Calculated properties

crystal & symmetry & method & result \\
\hline
RbBiCuCl₆ & C2, monoclinic & r2SCAN+U+rVV10 & V_zz at the Rb nucleus -1.68 ×10²¹ V/m²; η of the EFG at Rb 0.17; abs(C_Q) for Rb 5.42 MHz; highest pure quadrupole resonance frequency of rubidium 2.72 MHz; V_zz at the Bi nucleus 15.6 ×10²¹ V/m²; η of the EFG at Bi 0.63 \\
La₂MnPt₄Ge₃ & P4̄m2, tetragonal & r2SCAN meta-GGA & V_zz at the La nucleus 2.68 ×10²¹ V/m²; η of the EFG at La 0.65; abs(C_Q) for La 13.4 MHz; highest pure quadrupole resonance frequency of lanthanum 2.74 MHz; V_zz at the Mn nucleus 3.14 ×10²¹ V/m²; η of the EFG at Mn 0.00 \\
TlPtH₂Cl₈ & C2/m, monoclinic & r2SCAN+rVV10 & V_zz at the Tl nucleus -18.3 ×10²¹ V/m²; η of the EFG at Tl 0.62; V_zz at the H nucleus 1.53 ×10²¹ V/m²; η of the EFG at H 0.07; abs(C_Q) for H 0.106 MHz; highest pure quadrupole resonance frequency of hydrogen 0.081 MHz \\
Y₄NiPt₃ & Pmm2, orthorhombic & r2SCAN meta-GGA & V_zz at the Ni nucleus -2.95 ×10²¹ V/m²; η of the EFG at Ni 0.58; abs(C_Q) for Ni 11.5 MHz; highest pure quadrupole resonance frequency of nickel 6.09 MHz \\
HoBe₁₃ & Fm3̄c, cubic & r2SCAN meta-GGA & V_zz at the Ho nucleus 0.00 ×10²¹ V/m² \\
Sr₂Ag₂Al₃ & C2/m, monoclinic & r2SCAN meta-GGA & V_zz at the Sr nucleus 6.78 ×10²¹ V/m²; η of the EFG at Sr 0.91; abs(C_Q) for Sr 50.0 MHz; highest pure quadrupole resonance frequency of strontium 7.74 MHz; V_zz at the Ag nucleus 7.06 ×10²¹ V/m²; η of the EFG at Ag 0.27 \\
Y₂Bi₂O₇ & Fd3̄m, cubic & r2SCAN meta-GGA & V_zz at the Y nucleus -6.00 ×10²¹ V/m²; η of the EFG at Y 0.00; V_zz at the Bi nucleus 24.3 ×10²¹ V/m²; η of the EFG at Bi 0.00; abs(C_Q) for Bi 248 MHz; highest pure quadrupole resonance frequency of bismuth 41.4 MHz \\
Sc2NiGe & P21/m & r2SCAN meta-GGA & V_zz at the Ni nucleus 6.33 ×10²¹ V/m²; η of the EFG at Ni 0.17; abs(C_Q) for Ni 24.8 MHz; highest pure quadrupole resonance frequency of nickel 12.5 MHz; V_zz at the Ge nucleus 5.46 ×10²¹ V/m²; η of the EFG at Ge 0.41 \\